Calculated properties

| Formula | Symmetry | Case | Functional | Result |
|---|---|---|---|---|
| ScNbCo$_{2}$Bi$_{2}$ | Pmn2$_{1}$, orthorhombic | (001)-oriented surface, Co termination above NbBi and, on the other side, Co termination above ScBi | r2SCAN meta-GGA | averaged surface energy E$_{surf}$ 1.69 J/m²; average of the principal surface stresses (mean of both faces, tension positive) 0.7 N/m |
| W$_{7}$MoSe$_{16}$ | P-6m2, hexagonal | antisite Mo on the W sublattice, Wyckoff position 3j (0.5, 0.5, 0), chemical potential limit giving the lowest defect formation energy | r2SCAN+rVV10 with HSE06 band edges | energy of formation for net charge 0 with the electron chemical potential at the VBM -0.02 eV |